{"formula": "low-cristobalite SiO₂ (101) facet terminated by single silanols at 4.9/nm²", "case": "C atom (in C10H18HfNO; bonded to H, 2 C and Hf; one of 5 alike) of the adsorbed product of the step O-Hf(C5H5)(NMe2)2* + iPrOH → O-Hf(C5H5)(NMe2)(OiPr)* + HNMe2 (earlier: HfCp(NMe2)3 binds at O-H and loses NMe2 as HNMe2), surface coverage 0.61 nm⁻²", "xc": "HSE06 ΔSCF on r²SCAN+rVV10 geometries", "remark": "not checked against measurements; the product may have lower forms", "shift in carbon 1s binding energy from that of carbon bonded to H, 2 C and Hf in gaseous cyclopentadienyltris(dimethylamido)hafnium [eV]": 0.32}